ZrTi2 in P6/mmm, #191, under biaxial strain of +0.5% in the (0001) plane | EAM (force field) | volume 19.7 Å³/atom